formula	case	functional	surface deformation energy [eV]	distortion energy of the adsorbate, E_dist,ads [eV]	interaction energy of the deformed adsorbate and surface [eV]	nonlocal dispersion contribution to the adsorption energy [eV]	zero-point vibrational energy difference upon adsorption [eV]	highest harmonic vibrational frequency of the adsorbate [cm⁻¹]
CH3F adsorbed on silicon (100)-(2×1) terminated with one Cl per dimer atom	molecularly adsorbed at 0.85 per nm²	r²SCAN+rVV10	0.00	0.00	-0.17	-0.10	0.02	3117